Simulation summary

amorphous SnO2-GeO2 (molar ratio 70:30) by r2SCAN+rVV10 (remark: a learned potential made the glass) => density 5.853 g/cm³, Young's modulus 98.1 GPa, mean coordination of the cations 5.48, mean bond length 2.002 Å, formation energy -1.70 eV/atom
amorphous Al71Si24Hf5 oxide by r2SCAN+rVV10 (remark: a learned potential made the glass) => density 3.299 g/cm³, Young's modulus 126 GPa, mean coordination of the cations 4.50, mean bond length 1.792 Å, formation energy -3.15 eV/atom
amorphous Fe72Co17P11 by DFT (r2SCAN) (remark: a learned potential made the glass) => density 7.521 g/cm³, mean coordination 12.5, mean bond length 2.568 Å, formation energy -0.0286 eV/atom
amorphous Si71Mg29 oxide by a learned potential => density 2.401 g/cm³, number density 72.10 atoms/nm³, mean coordination of the cations 4.178
amorphous Zr61Hf23Al16 oxide by r2SCAN+rVV10 (remark: a learned potential made the glass) => density 6.202 g/cm³, Young's modulus 148 GPa, mean coordination of the cations 6.22, mean bond length 2.090 Å, formation energy -3.61 eV/atom
amorphous Al63Hf15Zr15Y7 oxynitride with 40% N by r2SCAN+rVV10 (remark: a learned potential made the glass) => density 4.926 g/cm³, Young's modulus 153 GPa, mean coordination of the cations 4.84, mean bond length 1.996 Å, formation energy -2.58 eV/atom
amorphous SiO2–ZnO (65 mol% SiO2, 35 mol% ZnO) by r2SCAN+rVV10 (remark: a learned potential made the glass) => density 3.028 g/cm³, Young's modulus 63.6 GPa, mean coordination of the cations 3.98, mean bond length 1.743 Å, formation energy -2.59 eV/atom
amorphous ZrO2–Al2O3–GeO2 (68.9 mol% ZrO2, 11.1 mol% Al2O3, 20 mol% GeO2) by r2SCAN+rVV10 (remark: a learned potential made the glass) => density 4.956 g/cm³, Young's modulus 135 GPa, mean coordination of the cations 5.79, mean bond length 2.037 Å, formation energy -3.22 eV/atom